formula; case; method; remark; result
cyclo-CCH(O)CH2CH2CCHCH2CH2 adsorbed on Ir(100); -; rev-vdW-DF2; "this method missed its lab check; some starts fell apart, so it may be short-lived"; formation energy E_f with respect to gaseous H2O, CH4 and H2 5.92 eV
N_O near the SiO2/Al0.25Ga0.75N polar-face interfaces; 2.2 Å into the amorphous SiO2 from interface 1, the metal face, (0001), of Al0.25Ga0.75N against SiO2, at a site bonded to 2 Si, Fermi level at the VBM of Al0.25Ga0.75N, against N2 molecules and O2 molecules; HISS; "one site in one model; not checked against measurements"; "ΔEf, charge state +1 3.64 eV; ΔEf, charge state 0 5.27 eV"